Ni-for-Sc substitution at the Σ3 (112)[1-10] STGB of L1_2 Al3Sc, Sc substitutional site, 0.4 Å off the boundary plane, 1 solute/1.64 nm² by r²SCAN (remark: not checked against measurements; the solute relaxes over 1 Å off that site) → E_seg relative to a substitutional site in bulk Al3Sc (negative if bound) -0.92 eV